Computed values

phenacite-type germanium(IV) nitride, carbon incorporated on the nitrogen sublattice (site 1 of 2), 1 in 16 / HSE06@PBE (remark: doubtful) / computed maximum bandgap in the neighbourhood of the Fermi energy 1.800 eV
orthorhombic In2AlP3 (010) surface (Imm2), 6.1 Å film / PBE+D3(BJ) (remark: doubtful: it includes the strain energy of another functional's geometry) / surface energy 0.94 J/m2
Ti2VCN2 (P3m1) / r2SCAN (remark: doubtful: it includes the strain energy of another functional's geometry) / enthalpy of formation -1.45 eV per atom
triclinic SnPb3Ge4Si4 (P1) / vdW-DF-C09 / volume per atom 26.9 Å³/atom